Computed values

compound	symmetry	theory	remark	E_mix (ref. Sr₂RhH₅ and Ba₂RhH₅, both I4mm) [meV per atom]
RhSrBaH₅	Imm2	r2SCANh	doubtful: it includes the strain energy of another functional's geometry	12.57